Calculated properties

When the (11-20) face of rhombohedral V<sub>2</sub>GaC (No. 166) (slab thickness = 4.4 Å) is calculated with DFT-PBEsol, the work function is 4.16 eV. We ran DFT (r2SCAN) on rhombohedral K<sub>5</sub>AuP<sub>2</sub> (No. 166) (remark: doubtful) and found that its mean electron mass is 0.30 m_e. We ran DFT (r2SCAN) on a neutral Hf-site vacancy in monoclinic Hf<sub>2</sub>WTiO<sub>8</sub> (No. 5) (36 atoms/cell) and found that its mean outward shift of the defect site's first shell of neighbours is 0.168 Å and its largest shift of a host atom is 0.427 Å. When a neutral C interstitial in Au2Cu2Sn3Bi (P3m1) (32-atom cell, from the pure elements) is calculated with hybrid DFT (HSE06) (remark: doubtful: it includes the strain energy of another functional's geometry), the defect formation energy is 4.16 eV. When a Ru dopant on a Ti site (15-fold site) in hexagonal Ti<sub>5</sub>Si<sub>3</sub> (No. 193) (1 of 20 replaced) is calculated with DFT-PBEsol, the substitution energy is 0.64 eV. When a Cl dopant on an O site in rhombohedral Na<sub>2</sub>LaO<sub>6</sub>I (No. 148) (1 of 18 replaced) is calculated with mBEEF, the net spin moment of the cell is 1.002 μB and the largest spin moment on one atom is 0.194 μB. When Pb substituting for Mg (15-fold site) in CaMg6Zn6 (P6/mmm) (1 in 18) is calculated with r2SCAN+SOC, the density of states within about 0.4 eV of the Fermi level is 0.309 states/eV per atom. We ran DFT-PBEsol on the (11-20) face of trigonal AlSnO<sub>3</sub> (No. 162) (slab thickness = 7.5 Å) (remark: doubtful: a missing or small moment may come from starting with too little spin, or none) and found that its surface energy is 0.78 J/m2. When monoclinic NbW<sub>3</sub>CN<sub>3</sub> (No. 8) is calculated with DFT-PBEsol, the density of states within about 0.4 eV of the Fermi level is 0.354 states/eV per atom. We ran DFT (r2SCAN) on the (010) face of monoclinic MnAlB (No. 12) (slab thickness = 5.8 Å) and found that its density of states within about 0.2 eV of the Fermi level is 0.296 states/eV per atom, its spin polarisation near the Fermi level is -68.11 % and its largest spin moment on one atom is 3.053 μB. We ran DFT (r2SCAN) on an Y dopant on a Pd site (site 1 of 3) in tetragonal PdSe (No. 84) (1 of 16 replaced) and found that its lattice constant a is 6.841 Å, its lattice constant c is 6.998 Å, its mean distance from the doped site to its 4 nearest neighbours is 2.785 Å and its change in volume per atom is 2.083 %. We ran PBEsol+DMFT on an Al dopant on a B site in rhombohedral MnB<sub>2</sub>TiO<sub>6</sub> (No. 148) (12.5% Al-doped) and found that its largest lasting moment of a d shell in the paramagnet is 4.855 μB and its largest instantaneous moment of a d shell is 4.870 μB. We ran r2SCAN+SOC on a Ge dopant on an Al site (next to 4 Ag and 8 Al) in monoclinic Ag<sub>6</sub>Al<sub>5</sub> (No. 8) (1 of 15 replaced) (remark: doubtful: it includes the strain energy of another functional's geometry) and found that its substitution energy is 0.60 eV. We ran hybrid DFT (HSE06) on monoclinic TaMn<sub>2</sub>Fe<sub>2</sub>Cd (No. 5) and found that its density of states within about 0.4 eV of the Fermi level is 0.455 states/eV per atom, its spin polarisation near the Fermi level is -19.15 % and its largest spin moment on one atom is 3.322 μB. We ran hybrid DFT (HSE06) on a Pt dopant on an Ir site in cubic MgScIrNi (No. 216) (1 of 8 replaced) (remark: doubtful: it includes the strain energy of another functional's geometry) and found that its substitution energy is -0.71 eV. When the (101) face of tetragonal Cs<sub>2</sub>SeF<sub>4</sub>Cl<sub>2</sub> (No. 87) (slab thickness = 5.8 Å) is calculated with HISS+SOC (remark: doubtful: it includes the strain energy of another functional's geometry), the surface energy is 0.08 J/m2. When the (100) face of tetragonal WCo<sub>2</sub>Ni (No. 139) (slab thickness = 3.6 Å) is calculated with r2SCAN+rVV10, the density of states within about 0.2 eV of the Fermi level is 1.614 states/eV per atom. We ran PET-OMat-S+D3(BJ) (machine-learned potential) on a sheet of InBiS (C2/m) (2 layers) and found that its cleavage energy is 0.40 J/m2. When neutral interstitial Si in rhombohedral La<sub>2</sub>CoSi (No. 160) (28 atoms/cell) is calculated with DFT (r2SCAN), the largest shift of a host atom is 0.154 Å. When trigonal Ga<sub>2</sub>Al<sub>4</sub>As<sub>3</sub>Sb<sub>3</sub> (No. 156) is calculated with hybrid DFT (HSE06), the computed widest gap near the Fermi level is 0.607 eV and the computed gap between filled and empty levels is 0.607 eV. We ran MACE-MPA-0 (machine-learned potential) on the (11-20) surface of rhombohedral RbLi2BiCl6 (No. 148) (slab thickness = 9.9 Å) (remark: doubtful: the cell's symmetry or starting geometry may have kept it from a lower structure) and found that its surface energy is 0.17 J/m2. We ran r2SCAN+rVV10 on a 2D sheet of monoclinic HfSbS<sub>4</sub> (No. 12) (2L) and found that its density of states within about 0.2 eV of the Fermi level is 0.301 states/eV per atom. When monoclinic Ge<sub>3</sub>AsP<sub>2</sub> (No. 12) is calculated with DFT (LDA), the hole mass (harmonic mean over directions) is 0.292 m_e. When MnFe3Co (Cm) is calculated with MACE-MPA-0 (machine-learned potential), the lowest optical phonon at the zone centre (negative if imaginary) is 120.3 cm⁻¹. We ran rVV10 on a 2D sheet of monoclinic ordered MoSe<sub>0.5</sub>Te<sub>1.5</sub> (No. 10) (1-layer-thick film) (remark: doubtful) and found that its electron affinity is 3.85 eV. When the (001) surface of Ca5Pd2 (C2/c) (7.6 Å film) is calculated with DFT (LDA), the work function is 3.11 eV. When tetragonal ordered GaAs<sub>0.4</sub>Sb<sub>0.6</sub> (No. 119) is calculated with r2SCAN+D3(BJ)-ATM, the computed widest gap near the Fermi level is 0.465 eV and the computed gap between filled and empty levels is 0.465 eV. We ran HSEsol on orthorhombic ordered W<sub>1.5</sub>Mo<sub>1.5</sub>Al (No. 25) and found that its bulk modulus is 272 GPa. We ran BEEF-vdW on a (11-20)-oriented film of Ir<sub>2</sub>CoAl (thickness ~8 Å, Ag replacing the outermost Al atoms) and found that its work function is 4.91 eV. We ran WC on the (100) surface of YSc2N3 (Cmcm) (17.1 Å film) and found that its ionization energy is 3.35 eV. We ran DFT (r2SCAN) on monoclinic Ni<sub>3</sub>Al<sub>2</sub>ZnGa (No. 12) and found that its density is 6.632 g/cm³, its mean distance to the nearest neighbour is 2.449 Å, its lattice constant a is 5.713 Å, its lattice constant b is 8.009 Å, its lattice constant c is 4.893 Å and its β of the conventional cell is 125.3 °. We ran DFT (LDA) on the (11-20) surface of IrRhZn4Si2 (P-6m2) (4.0 Å film) (remark: doubtful: it includes the strain energy of another functional's geometry) and found that its surface energy is 2.01 J/m2.